Simulation summary

Compound	System	Functional	Remark	Initial-state contribution to the O 1s binding energy shift from the average over O atoms in the defect-free film [eV]	Initial-state chemical shift of the O 1s XPS binding energy from the same atom's defect-free value [eV]
amorphous InGaZnO4	O atom (bonded to 1 In, 2 Ga and 1 Zn; 3.45 Å from the defect) at interstitial H (charge +1; as a hydroxyl; nearest metals Zn at 2.2 Å, Zn at 2.4 Å, Zn at 2.7 Å, In at 2.7 Å and In at 2.9 Å)	r2SCAN	not checked against measurements; a learned potential made the glass; without the cell's charged background, about 0.2 eV higher per unit of positive charge; with the core hole its sign may differ	0.48	0.10
amorphous In-Zn-O with In:Zn = 1:3	O atom (bonded to 1 In and 3 Zn; 3.48 Å from the defect) at an O vacancy holding one H (charge -1; as H on metal; the missing O was bonded to 1 In and 3 Zn; nearest metals Zn at 1.5 Å, Zn at 1.7 Å, Zn at 1.8 Å, Zn at 2.6 Å and Zn at 2.9 Å)	r2SCAN	not checked against measurements; a learned potential made the glass; metals trap two of the electrons, and in HSE06 such forms are almost never as stable as charge +1; without the cell's charged background, about 0.2 eV higher per unit of positive charge; with the core hole its sign may differ	0.07	-0.04